| formula | system | functional | remark | defect transition level above the valence band of InP for charge -2 → -3, without lattice relaxation after the transition [eV] | Franck-Condon relaxation energy in charge state -3 after the vertical transition from -2 [eV] | defect transition level above the valence band of InP for charge -3 → -2, without lattice relaxation after the transition [eV] | Franck-Condon relaxation energy in charge state -2 after the vertical transition from -3 [eV] | 1D configuration coordinate offset ΔQ, charge states -2/-3 [amu^½ Å] |
|---|---|---|---|---|---|---|---|---|
| In vacancy in the interface region of Al2O3 on In-terminated InP(001) | distance into InP from interface 1 of 6.5 Å, interface 1 being the upper (001) face of InP with cation termination, against Al2O3, neighbours 4 P | HSE | one site in one model; a metastable level; this method missed its lab check | 1.45 | 0.43 | 0.76 | 0.26 | 4.6 |